Simulation summary

Formula  Symmetry  Case  Method  Remark  Result
PbCdSe2  Pmmn, no. 59  -  r2SCAN+rVV10  -  average electron effective mass 0.28 m_e
Ta4FeCu3  P4/mmm, no. 123  -  optB88-vdW  doubtful: it includes the strain energy of another functional's geometry  formation energy from the elements 0.10 eV atom⁻¹
HfTiCu  P4/nmm, no. 129  +0.75% (110) biaxial strain  OFR2  -  density of states N(E) averaged over approximately EF ± 0.2 eV 0.545 states/eV per atom
ordered Sc0.5In0.25Ga0.25N  Ima2, no. 46  -  DFT-HSE06  -  total-energy difference E − E(ordered Amm2) -13.56 meV per atom
reidite (ZrSiO4)  I41/a  at 8 GPa  DFT-r2SCAN  -  median optical transition energy E_med 10.20 eV
MnRh2Al4  P4/mmm, no. 123  -  r2SCAN+rVV10  -  cell volume per atom 14.7 Å3/atom
CrNiGe  P63/mmc  -  PET-OMat-S (machine-learned potential)  not the ground state  cell volume per atom 12.8 Å3/atom
V2Ni5Pd5  Pmmm  -  DFT-r2SCAN  -  density of states N(E) averaged over approximately EF ± 0.4 eV 1.060 states/eV per atom
SrTlO6I  P312  -1% uniaxial strain along [1-100]  LAK  -  computed band gap 2.41 eV
monoclinic lanthanum tantalate  P21/c, no. 14  -  optB88-vdW  -  computed minimum direct band gap 3.611 eV
TlAgMnSnBr6  R3, no. 146  -  DFT-PBEsol  -  computed band gap 1.44 eV
ordered InTe0.5Se0.25S0.25  R3m, no. 160  +1.5% (0001) biaxial strain  HSE06+D3  -  cell volume per atom 32.7 Å3/atom